Simulation summary

## (Mg, Ge) co-doped layered hexagonal AlN with 12.5% Mg and 12.5% Ge on the cation sites, layers held flat, stress-free, one quasi-random Al36Mg6Ge6N48 cell
HSE06 on r²SCAN+rVV10 geometries results
remark: not checked against measurements
energy difference from the wurtzite phase, E − E_wurtzite: 233.7 meV per formula unit

## layered hexagonal (held flat) Zn0.67Mg0.33O with La on 8.33% of the cation sites and compensating vacancies on 4.17% of the cation sites, stress-free, one quasi-random Zn26Mg16La4O48 cell
LDA results
remark: not checked against measurements
energy difference from the wurtzite phase, E − E_wurtzite: 73.3 meV per formula unit

## zinc blende AlN co-doped with 12.5% Mg and 12.5% Hf on the cation sites, stress-free, one quasi-random Al36Mg6Hf6N48 cell
r²SCAN results
remark: not checked against measurements
energy difference from the wurtzite phase, E − E_wurtzite: 37.3 meV per formula unit

## zinc blende GaN co-doped with 16.7% Sr and 16.7% Ge on the cation sites, stress-free, one quasi-random Ga32Sr8Ge8N48 cell
LDA results
remark: not checked against measurements
energy difference from the wurtzite phase, E − E_wurtzite: 39.7 meV per formula unit

## AlN in the NaCl (B1) structure containing 16.7% lithium and 16.7% phosphorus on the metal sites, stress-free, one quasi-random Al32Li8P8N48 cell
HSE06 on r²SCAN+rVV10 geometries results
remark: the same calculation in r2SCAN+rVV10 missed its lab check
energy difference from the wurtzite phase, E − E_wurtzite: 180.3 meV per formula unit

## planar-constrained hexagonal h-Zn0.67Mg0.33O doped with La on 4.17% of cation sites and charge-balanced by 2.08% cation vacancies, stress-free, one quasi-random Zn29Mg16La2O48 cell
r²SCAN results
remark: not checked against measurements
energy difference from the wurtzite phase, E − E_wurtzite: 46.1 meV per formula unit